r2SCAN gives Dy2Ga2Al [C2/m] an elongation of the equilibrium shape of 1.06, a flatness of the equilibrium shape of 1.145, a share of the equilibrium shape on its main form of face of 22 %, a mean surface energy of the equilibrium shape of 1.20 J/m², a formation energy of a 5 nm particle of -0.492 eV per atom and a sphericity of the equilibrium shape of 0.94.

When WSrO4 (I41/a) is measured, the density is 6.35 g/cm³ (scheelite, calculated from X-ray cell). HSE06 predicts that scheelite WSrO4 [I41/a] has a theoretical least direct gap of 6.18 eV, a theoretical band gap with spin-orbit coupling of 6.13 eV, a density of 6.27 g/cm³ and an energy above competing phases of -134 meV/atom.